First-principles data

When an N dangling bond (backed by three Si) near the interface of Si3N4 on Si(111) (5.1 Å into the amorphous Si3N4 from interface 1) is calculated with HSE06 hybrid DFT (remark: one site in one model), the net spin magnetic moment in charge state -1 is 0.00 Bohr magnetons, the closest-neighbor bond length of the N atom, to Si, charge state -1 is 1.718 Å and the net atomic charge on the N atom from IAO population analysis, charge state -1 is -1.11 e.